DFT results

Formula & Symmetry & System & Functional & Work function [eV] \\
\hline
AuCu$_3$Al$_2$(001) surface & I4$_1$/amd & film 23.0 angstroms in thickness & BEEF-vdW & 4.7 \\